{"formula": "beta-Ga₂O₃", "sg": "C2/m, No. 12", "case": "calcium replacing gallium adjacent to a vacant oxygen site, charge +3, spin 1, on the Ga site with 4 O at a mean 1.84 Å and the O site with 3 Ga at a mean 1.91 Å, about C1 symmetry, nucleus: O with 2 Ga at 1.91 to 2.07 Å and 1 Ca at 2.37 Å, with the most spin, mean of 2 alike", "xc": "r2SCAN on HSE06 geometries", "remark": "in a test radical the isotropic part was over 25% off the all-electron value", "isotropic ¹⁷O hyperfine constant A_iso [MHz]": -49.5, "uniaxial hyperfine constant b of the oxygen-17 nucleus (A∥ = a + 2b) [MHz]": -57.3}